DFT results

Calculations on a complex of a magnesium-on-silicon substitution and a phosphorus-on-silicon substitution in quartz (silica) (P3221) (charge -1, C1 symmetry, local vibrational mode: the highest of 2, mainly a stretch of O-P) with PBEsol at r²SCAN's lattice (remark: its lab check passed, but had no case like this; may lie within the host's longitudinal optical band) yield a harmonic frequency ω of 1264 cm^-1.
With r²SCAN+rVV10, we obtain for the band of the rock of CH3 bonded to C (mixed with the C-C stretch of CH2 bonded to C and Si; wag of CH2 bonded to C and Si; the highest in wavenumber of 3 such; one mode per cell) at the reacting site after the step Si-H* + Si(nPr)Cl3 → Si-Si(nPr)Cl2* + HCl on Si(100)-(2×1), with one H on each dimer atom (1.2 nm² cell) (remark: the product may have lower forms) a harmonic frequency ω of 1077 cm^-1.
With HSE06 at r²SCAN's lattice, we obtain for a complex of hydrogen at an interstitial site and nitrogen at an interstitial site in baddeleyite-type hafnium oxide (charge 0, C1 symmetry, local vibrational mode: the highest of 4, mainly a stretch of N-H) a harmonic frequency ω of 3452 cm^-1.
With rev-vdW-DF2, we obtain for the band of the C-C stretch of CH bonded to two C and Ru (mixed with the bend of CH bonded to two C and Ru; the 3rd highest in wavenumber of 4 such; one mode per cell) at the reacting site after the step aniline → NHPh* + H* (aniline dissociates at a bond to H) on clean Ru(0001) surface (A_cell = 1.0 nm²) (remark: such values missed their lab check in r2SCAN+rVV10; the product may have lower forms) a harmonic frequency ω of 965 cm^-1.
With HSE06 at r²SCAN's lattice, we obtain for interstitial H in 4H-SiC (P63mc) (4H polytype, charge +1, Cs symmetry, local vibrational mode: the 2nd highest of 3, a bend or wag of H across its bond to C) (remark: may lie within the host's longitudinal optical band) a harmonic frequency ω of 1025 cm^-1.
With r2SCAN, we obtain for a complex of a substitutional phosphorus dopant and hydrogen at an interstitial site in diamond-cubic germanium (at the measured lattice, charge 0, C3v symmetry, local vibrational mode: the highest of 4, mainly a stretch of Ge-H) (remark: the structure may be metastable in r2SCAN) a harmonic frequency ω of 1764 cm^-1, a harmonic frequency calculated in the 64-atom host supercell with one k-point of 1760 cm^-1 and a harmonic wavenumber with deuterium substituted for the hydrogen atom of the defect of 1254 cm^-1.
Calculations on the band of the bend of OH bonded to two Al (the higher in wavenumber of 2 such; 21 modes per cell) on hydroxylated α-Al2O3(0001), with 15.3 bridging OH per nm² (1.4 nm² cell) with PBEsol (remark: such values missed their lab check in r2SCAN+rVV10) yield a mean harmonic wavenumber weighted by IR intensity of 905 cm^-1.
Calculations on the band of the scissor of NH2 bonded to Hf and Si (one mode per cell) at the reacting site after the step N-H* + Hf(NEtMe)4 → N-Hf(NEtMe)3* + HNEtMe on β-Si3N4(0001) (NH2: 6.0 nm⁻², NH: 6.0 nm⁻²) (A_cell = 1.5 nm²) with rev-vdW-DF2 (remark: such values missed their lab check in r2SCAN+rVV10; the product may have lower forms) yield a harmonic frequency ω of 1531 cm^-1.